* SiB3(010)/LaSF(001): r2SCAN+rVV10 ideal work of separation (W_sep) 0.770 J m⁻², d_min (film–substrate) 2.21 Å, dipole-induced potential shift at the interface 0.148 eV
* Fm-3m NaF(100) on Cmc21 Si2N2O(110): r2SCAN+rVV10 ideal work of separation (W_sep) 1.27 J m⁻², d_min (film–substrate) 1.66 Å, dipole-induced potential shift at the interface -2.58 eV
* LiCl(100)/RuS2(100): r2SCAN+rVV10 ideal work of separation (W_sep) 0.334 J m⁻², d_min (film–substrate) 2.56 Å, dipole-induced potential shift at the interface -0.843 eV
* HgCdO2(11-1)/Ca2V2O7(101), coincidence cell 3: r2SCAN+rVV10 ideal work of separation (W_sep) 0.715 J m⁻², d_min (film–substrate) 2.19 Å, dipole-induced potential shift at the interface -0.389 eV
* LaGa2(10-12)/LiH(100): r2SCAN+rVV10 (remark: this method failed a lab check: work of separation) ideal work of separation (W_sep) 0.682 J m⁻²
* Pt(001) on LaPO4(010) (monazite structure): r2SCAN+rVV10 (remark: this method failed a lab check: a work of adhesion's change between two substrates) separation work 0.770 J m⁻², work of adhesion W_ad (at most 2γ_metal) 0.766 J m⁻², wetting angle θ 134 degrees
* KMgF3(100)/AlInP2(100) [zincblende (110)], coincidence cell 4: r2SCAN+rVV10 ideal work of separation (W_sep) 0.517 J m⁻², d_min (film–substrate) 1.87 Å, dipole-induced potential shift at the interface -0.832 eV
* tetragonal HfO2(001)/rhombohedral GeTe(11-20): r2SCAN+rVV10 ideal work of separation (W_sep) 0.375 J m⁻², d_min (film–substrate) 2.07 Å, dipole-induced potential shift at the interface -0.169 eV
* CdTe(110)/RbI(110): r2SCAN+rVV10 ideal work of separation (W_sep) 0.192 J m⁻², d_min (film–substrate) 2.95 Å, dipole-induced potential shift at the interface 0.582 eV
* P-3m1 PdTe2(0001) on P63/mmc WSe2(0001): r2SCAN+rVV10 (remark: this method failed a lab check: work of separation) ideal work of separation (W_sep) 0.311 J m⁻²
* Ni3P(110)/ThOTe(001): r2SCAN+rVV10 (remark: this method failed a lab check: work of separation) ideal work of separation (W_sep) 0.829 J m⁻²
* P42/mnm MgF2(100) on P42/mnm GeO2(110), fit 4: r2SCAN+rVV10 ideal work of separation (W_sep) 1.00 J m⁻², d_min (film–substrate) 1.86 Å, dipole-induced potential shift at the interface -1.08 eV
* Im-3m Ta(100) on Pnma NiSi(001), fit 2: r2SCAN+rVV10 ideal work of separation (W_sep) 4.57 J m⁻², d_min (film–substrate) 2.48 Å, contact potential across the interface -0.773 eV
* hexagonal GaN(11-20)/trigonal Si3N4(10-10): r2SCAN+rVV10 ideal work of separation (W_sep) 2.15 J m⁻², d_min (film–substrate) 1.72 Å, dipole-induced potential shift at the interface -2.27 eV
* SnF4(001)/Ge(100): r2SCAN+rVV10 ideal work of separation (W_sep) 0.477 J m⁻², d_min (film–substrate) 2.03 Å, dipole-induced potential shift at the interface 1.96 eV
* R-3m BaNiF6(10-10) on I23 Bi12GeO20(100): r2SCAN+rVV10 ideal work of separation (W_sep) 0.524 J m⁻², d_min (film–substrate) 2.40 Å, dipole-induced potential shift at the interface 2.74 eV
* Mo3Ga(100)/AuZn(100): r2SCAN+rVV10 ideal work of separation (W_sep) 3.73 J m⁻², d_min (film–substrate) 2.55 Å, contact potential across the interface -0.455 eV
* HfC(100)/Pt(111): r2SCAN+rVV10 ideal work of separation (W_sep) 3.67 J m⁻², d_min (film–substrate) 2.08 Å, contact potential across the interface -1.60 eV
* AlF3(01-12)/InNbO4(010): r2SCAN+rVV10 ideal work of separation (W_sep) 1.01 J m⁻², d_min (film–substrate) 1.90 Å, dipole-induced potential shift at the interface 2.72 eV
* Pm-3m SrTiO3(100) on Pa-3 FeS2(100): r2SCAN+rVV10 ideal work of separation (W_sep) 0.891 J m⁻², d_min (film–substrate) 2.60 Å, dipole-induced potential shift at the interface 0.613 eV
* SnF4(001)/GaAs(110), coincidence cell 2: r2SCAN+rVV10 ideal work of separation (W_sep) 0.181 J m⁻², d_min (film–substrate) 2.94 Å, dipole-induced potential shift at the interface 1.84 eV
* SrS(100)/TiNiSn(100): r2SCAN+rVV10 ideal work of separation (W_sep) 1.45 J m⁻², d_min (film–substrate) 2.42 Å, dipole-induced potential shift at the interface -2.28 eV
* CaF2(110)/CaBr2(110), coincidence cell 2: r2SCAN+rVV10 ideal work of separation (W_sep) 0.593 J m⁻², d_min (film–substrate) 2.13 Å, dipole-induced potential shift at the interface -2.46 eV
* Fe3O4(111)/WB2(0001): r2SCAN+rVV10 ideal work of separation (W_sep) 3.65 J m⁻², d_min (film–substrate) 2.03 Å, contact potential across the interface 0.718 eV
* Fm-3m LiCl(100) on I4/mmm Ca2ZnN2(001): r2SCAN+rVV10 ideal work of separation (W_sep) 0.924 J m⁻², d_min (film–substrate) 2.27 Å, dipole-induced potential shift at the interface 2.59 eV
* Ni(100)/HgF2(100): r2SCAN+rVV10 (remark: this method failed a lab check: work of separation) ideal work of separation (W_sep) 2.97 J m⁻²
* P6/mmm YGa2(10-11) on P63mc AlN(10-10): r2SCAN+rVV10 (remark: this method failed a lab check: work of separation) ideal work of separation (W_sep) 1.69 J m⁻²
* Ti3Al(10-10)/MnPt(101): r2SCAN+rVV10 ideal work of separation (W_sep) 4.29 J m⁻², d_min (film–substrate) 2.61 Å, contact potential across the interface -1.52 eV
* BaSiO3(001)/PbSb2O6(11-20): r2SCAN+rVV10 ideal work of separation (W_sep) 1.16 J m⁻², d_min (film–substrate) 2.09 Å, dipole-induced potential shift at the interface -2.60 eV
* Fm-3m Li2O(111) on Fm-3m HfO2(111): r2SCAN+rVV10 ideal work of separation (W_sep) 0.387 J m⁻², d_min (film–substrate) 2.33 Å, dipole-induced potential shift at the interface -0.319 eV
* cubic ZnS(100)/Ge2ON2(110): r2SCAN+rVV10 ideal work of separation (W_sep) 1.93 J m⁻², d_min (film–substrate) 1.95 Å, dipole-induced potential shift at the interface -0.541 eV
* CdF2(111)/Si2N2O(010): r2SCAN+rVV10 ideal work of separation (W_sep) 1.75 J m⁻², d_min (film–substrate) 1.65 Å, dipole-induced potential shift at the interface -1.43 eV